compound & space group & case & method & remark & Cr off-centering distance d$_{off}$ [Å] \\
\hline
C & Fd-3m & Cr on C's site, charge +1, 1 unpaired electron & r²SCAN & rough, as its electronic state depends on the k-points & 0.02 \\